compound & symmetry & theory & magnetization M [μB/atom] \\
\hline
Ag4Zr2Si3O12 & R-3c & r2SCAN & 0.00 \\